{"formula": "(101) face of alpha-cristobalite SiO2 carrying 4.9 hydroxyls per square nanometre as single silanols", "case": "surface O atom (bonded to H and Si, and to Hf of the adsorbate; level with the adsorbate-free surface's top heavy atom) beside the adsorbed product of the step O-H* + HfCp(NMe2)3 → O-Hf(NMe2)3* + CpH, adsorbed at an areal density of 0.61/nm²", "xc": "r2SCAN on r2SCAN+rVV10 geometries", "remark": "the product may have lower forms", "Bader charge on O in the ground state [e]": -1.49, "Q_Bader of O (final state, incl. core-hole charge) [e]": -1.05}
{"formula": "bare W(110) slab", "case": "O atom (bonded to Mo, and to 3 W of the surface) of intact adsorbed MoO2Cl2, adsorbed at an areal density of 0.88/nm²", "xc": "r2SCAN on r2SCAN+rVV10 geometries", "remark": "partly dissociated, with a bond stretched by over 18%; at best metastable, as a reacted form is lower", "Bader charge on O in the ground state [e]": -1.20, "Q_Bader of O (final state, incl. core-hole charge) [e]": -0.81, "number of electrons gained by the adsorbate on core-hole formation from Bader analysis, which overestimates the charge transfer": 0.73}
{"formula": "(0001)-oriented α-Al2O3 with its surface hydroxylated to 15.3 bridging OH per nm²", "case": "surface O atom (bonded to 2 Al, and to Al of the adsorbate; accepting an H bond from O; 0.1 Å above the adsorbate-free surface's top heavy atom) beside the adsorbed product of the step O-AlEt2* + H2O → O-AlEt(OH)* + C2H6 (earlier: AlEt3 monomer binds at O-H and loses Et as C2H6), adsorbed at an areal density of 0.73/nm²", "xc": "r2SCAN on r2SCAN+rVV10 geometries", "remark": "the product may have lower forms", "Bader charge on O in the ground state [e]": -1.65, "Q_Bader of O (final state, incl. core-hole charge) [e]": -0.93}
{"formula": "fluorinated monoclinic HfO2(-111) surface (18.3 F/nm²)", "case": "O atom (bonded to H and C; donating an H bond to F, donating an H bond to O) of intact adsorbed hexafluoroacetylacetone (enol), adsorbed at an areal density of 0.76/nm²", "xc": "r2SCAN on r2SCAN+rVV10 geometries", "remark": "the surface is metastable, as it has a lower form; a bond of the surface opens", "Bader charge on O in the ground state [e]": -1.22, "Q_Bader of O (final state, incl. core-hole charge) [e]": -0.76, "number of electrons gained by the adsorbate on core-hole formation from Bader analysis, which overestimates the charge transfer": 0.09}
{"formula": "β-Ga2O3", "case": "Pb_Ga, charge +1, on the Ga site with 6 O at 1.94 to 2.07 Å, atom: O with 2 Ga at 1.86 to 1.97 Å and 1 Pb at 2.11 Å, 2.1 Å from the defect", "xc": "r2SCAN", "ground-state Bader charge of O [e]": -1.22, "Bader charge difference Δq of O (defective minus pristine crystal) [e]": 0.08}
{"formula": "indium gallium zinc oxide InGaZnO4", "sg": "P2/m, No. 10", "case": "Al_Zn, Ga and Zn ordered in rows, charge +1, atom: O with 2 Ga at 1.91 Å, 1 Zn at 2.02 Å and 1 Al at 2.24 Å, 2.2 Å from the defect", "xc": "r2SCAN", "ground-state Bader charge of O [e]": -1.34, "Bader charge difference Δq of O (defective minus pristine crystal) [e]": -0.04}